DFT results

[DFT (LDA)] HfTaNbC3 [P3m1]: DOS within ~0.2 eV of EF = 0.273 states/eV per atom
[PW91] ordered Hf0.8Zr0.2N [R-3m], at 5 GPa: DOS within ~0.2 eV of EF = 0.313 states/eV per atom
[DFT-PBEsol] MoSi3C4 [P3m1], +2.25% shear strain between [11-20] and [1-100]: DOS within ~0.2 eV of EF = 0.269 states/eV per atom, E(ε) − E(0) = 1.649 meV atom⁻¹, shearing stress = 2.565 GPa
[vdW-DF-cx] ordered In0.6Ga0.4As0.2Sb0.8 [R3m], -2.4% biaxial strain in the (0001) plane (remark: doubtful): DOS within ~0.2 eV of EF = 0.072 states/eV per atom
[DFT-r2SCAN] delta-titanium hydride (remark: doubtful: the average over energy may be far from the value at the Fermi level itself, and can even change the other way): DOS within ~0.2 eV of EF = 0.555 states/eV per atom
[DFT (LDA)] WSiC2 [P3m1], +0.5% uniaxial strain along [11-20]: DOS within ~0.2 eV of EF = 0.337 states/eV per atom
[PBE+D3(BJ)] GaB3N3Sb [Pmm2]: DOS within ~0.2 eV of EF = 0.130 states/eV per atom
[PBE+D3] tin monophosphide [P-6m2]: DOS within ~0.2 eV of EF = 0.382 states/eV per atom, average band velocity magnitude at EF = 10.49 10⁵ m/s
[DFT (LDA)] Mn3Co3Sn2 [P-4m2]: DOS within ~0.2 eV of EF = 1.406 states/eV per atom, spin polarization P close to the Fermi level = -31.46 %, largest local spin magnetic moment μ_spin = 2.665 μB
[revPBE] TaNbCN [P4/mmm]: DOS within ~0.2 eV of EF = 0.402 states/eV per atom, average band velocity magnitude at EF = 8.624 10⁵ m/s
[RPBE] PdFePt3Ni3 [P-4m2]: DOS within ~0.2 eV of EF = 0.933 states/eV per atom, spin polarization P close to the Fermi level = -46.32 %, largest local spin magnetic moment μ_spin = 3.136 μB
[DFT-PBE] HfTaSe2Te2, 2D sheet, +1% uniaxial strain along a shortest lattice vector: DOS within ~0.2 eV of EF = 0.467 states/eV per atom